DFT results

Task: estimate the r2SCAN+rVV10 result for Mg3 Se4 Zn1 (I-42m, tetragonal).
Answer: ρ$_{calc}$ 3.75 g/cm³ and cohesive energy per atom 3.53 eV/atom

Task: estimate the r2SCAN+U result for Be1 F5 Mn1 Na1 (C2/c, monoclinic).
Answer: net magnetic moment μ 0.0 μB/atom

Q: What does r2SCAN+rVV10 give for a neutral vacant Se site (VSe) in Cd5 Se1 Te4 (I-4, tetragonal) (Se-rich)?
A: The energy of formation is 2.9 eV.

Task: estimate the DFT (r2SCAN) result for the (10-12) hexagonal ZrP surface.
Answer: work function φ 3.2 eV